## parallel-oriented MoSe2 bilayer during a lateral shift of its top layer from AbA BcB to AbA CaC stacking, at -2% biaxial strain, sites lettered from the bottom, anions in capitals
rev-vdW-DF2 results
remark: not checked against measurements; sensitive to the choice of valence shells
shear domain wall energy (Frenkel-Kontorova model): 0.951 eV/nm
line energy of a tensile domain wall in the Frenkel-Kontorova model: 1.511 eV/nm
width of a tensile domain wall in the Frenkel–Kontorova model: 6.47 nm

## parallel-oriented MoS2 bilayer during a lateral shift of its top layer from AbA BcB to AbA CaC stacking, under a vertical pressure of 8 GPa, sites lettered from the bottom, anions in capitals
optB86b-vdW results
remark: not checked against measurements; sensitive to the choice of valence shells
shear domain wall energy (Frenkel-Kontorova model): 1.826 eV/nm
line energy of a tensile domain wall in the Frenkel-Kontorova model: 2.951 eV/nm
width of a tensile domain wall in the Frenkel–Kontorova model: 3.23 nm

## antiparallel PtS2 homobilayer switching from AbC AcB to AbC BaC stacking by interlayer sliding, sites lettered from the bottom, anions in capitals
optB86b-vdW results
remark: not checked against measurements; sensitive to the choice of valence shells
shear domain wall energy (Frenkel-Kontorova model): 0.914 eV/nm
line energy of a tensile domain wall in the Frenkel-Kontorova model: 1.522 eV/nm
width of a tensile domain wall in the Frenkel–Kontorova model: 5.00 nm

## bilayer InSe (parallel, AbbA BccB → AbbA CaaC sliding), under a vertical pressure of 1 GPa, sites lettered from the bottom, anions in capitals
r2SCAN+rVV10 results
remark: not checked against measurements
shear domain wall energy (Frenkel-Kontorova model): 0.822 eV/nm
line energy of a tensile domain wall in the Frenkel-Kontorova model: 1.383 eV/nm
width of a tensile domain wall in the Frenkel–Kontorova model: 4.78 nm

## bilayer α-In2Se3 (tetrahedral sides facing away from each other) sliding from AbBcA BaCcB to AbBcA CbAaC stacking, under a vertical pressure of 1 GPa, sites lettered from the bottom, anions in capitals
LDA results
remark: not checked against measurements; a layer's own planes slip at some shifts, so it may keep its form only by symmetry
shear domain wall energy (Frenkel-Kontorova model): 0.850 eV/nm
line energy of a tensile domain wall in the Frenkel-Kontorova model: 1.581 eV/nm
width of a tensile domain wall in the Frenkel–Kontorova model: 4.65 nm

## bilayer of WSSe (S-W-Se from the bottom) on WSSe (Se-W-S from the bottom) sliding from AbA BcB to AbA CaC stacking, sites lettered from the bottom, anions in capitals
optB86b-vdW results
remark: not checked against measurements; sensitive to the choice of valence shells
shear domain wall energy (Frenkel-Kontorova model): 0.980 eV/nm
line energy of a tensile domain wall in the Frenkel-Kontorova model: 1.543 eV/nm
width of a tensile domain wall in the Frenkel–Kontorova model: 6.52 nm

## antiparallel ZrSe2 homobilayer switching from AbC AcB to AbC BaC stacking by interlayer sliding, at +4% biaxial strain, sites lettered from the bottom, anions in capitals
optB86b-vdW results
remark: not checked against measurements; sensitive to the choice of valence shells
shear domain wall energy (Frenkel-Kontorova model): 0.597 eV/nm
line energy of a tensile domain wall in the Frenkel-Kontorova model: 0.896 eV/nm
width of a tensile domain wall in the Frenkel–Kontorova model: 6.24 nm

## 2L H-MoTe2 (parallel, AbA BcB → AbA CaC sliding), at -4% biaxial strain, sites lettered from the bottom, anions in capitals
rev-vdW-DF2 results
remark: not checked against measurements; sensitive to the choice of valence shells
shear domain wall energy (Frenkel-Kontorova model): 0.973 eV/nm
line energy of a tensile domain wall in the Frenkel-Kontorova model: 1.538 eV/nm
width of a tensile domain wall in the Frenkel–Kontorova model: 6.34 nm

## antiparallel PtSe2 homobilayer switching from AbC AcB to AbC BaC stacking by interlayer sliding, at +2% biaxial strain, sites lettered from the bottom, anions in capitals
optB86b-vdW results
remark: not checked against measurements; sensitive to the choice of valence shells
shear domain wall energy (Frenkel-Kontorova model): 0.967 eV/nm
line energy of a tensile domain wall in the Frenkel-Kontorova model: 1.556 eV/nm
width of a tensile domain wall in the Frenkel–Kontorova model: 4.37 nm

## a bilayer of α-In2Se3-type Ga2S3 (fourfold side down) on α-In2Se3-type Ga2S3 (fourfold side up) sliding from AcBbA BcCaB to AcBbA CaAbC stacking, sites lettered from the bottom, anions in capitals
LDA results
remark: not checked against measurements
shear domain wall energy (Frenkel-Kontorova model): 0.718 eV/nm
line energy of a tensile domain wall in the Frenkel-Kontorova model: 1.285 eV/nm
width of a tensile domain wall in the Frenkel–Kontorova model: 7.66 nm

## antiparallel SnS2 homobilayer switching from AbC AcB to AbC BaC stacking by interlayer sliding, at +4% biaxial strain, sites lettered from the bottom, anions in capitals
optB86b-vdW results
remark: not checked against measurements; sensitive to the choice of valence shells
shear domain wall energy (Frenkel-Kontorova model): 0.754 eV/nm
line energy of a tensile domain wall in the Frenkel-Kontorova model: 1.194 eV/nm
width of a tensile domain wall in the Frenkel–Kontorova model: 4.39 nm

## bilayer of α-In2Se3-type Ga2Se3 (fourfold side up) on α-In2Se3-type Ga2Se3 (fourfold side down) sliding from AbBcA BaCcB to AbBcA CbAaC stacking, sites lettered from the bottom, anions in capitals
rev-vdW-DF2 results
remark: not checked against measurements; sensitive to the choice of valence shells
shear domain wall energy (Frenkel-Kontorova model): 0.641 eV/nm
line energy of a tensile domain wall in the Frenkel-Kontorova model: 1.218 eV/nm
width of a tensile domain wall in the Frenkel–Kontorova model: 6.61 nm